RbKRuCl6 in P312 / r2SCAN+rVV10 / number of 3p electrons per chlorine atom in filled states: 5.5 / VBM-referenced center of mass of the occupied Cl 3p partial DOS: -2.54 eV
Ga$_{3}$V$_{8}$ in C2/m / DFT (r2SCAN) / elastic tensor component C$_{44}$: 119 GPa / elastic tensor component C$_{55}$: 78.0 GPa / elastic tensor component C$_{66}$: 115 GPa / elastic tensor component C$_{15}$: 2.3 GPa / elastic tensor component C$_{25}$: 12.6 GPa / elastic tensor component C$_{35}$: -10.2 GPa
Mo$_{2}$GaTlO$_{8}$ in P$\bar{3}$m1 / DFT (r2SCAN) / average atomic basin volume of thallium from Bader analysis: 28.1 Å³ / average atomic basin volume of gallium from Bader analysis: 6.7 Å³ / average atomic basin volume of molybdenum from Bader analysis: 11.5 Å³ / average atomic basin volume of oxygen from Bader analysis: 17.2 Å³
Al$_{5}$Ni$_{2}$Ce in Immm / DFT (r2SCAN) / ε$_{2}$^inter(3 eV): 17 / ε$_{2}$^inter(5 eV): 9.4